At the PBE level, a neutral Sn vacancy (V$_{\mathrm{Sn}}$) (4-fold site) in spinel tin nitride (Fd$\bar{3}$m) (in the tin-rich limit, using a cell of 28 atoms) (remark: doubtful: it includes the strain energy of another functional's geometry) shows a formation enthalpy of 7.9 eV.